DFT results

the Ni adatom on Si-terminated MnP-type NiSi(011), ideal cut, lowest-energy termination by RPBE (remark: not checked against measurements) => effective formation energy (against the bulk, stoichiometric crystal at 300 °C) 0.97 eV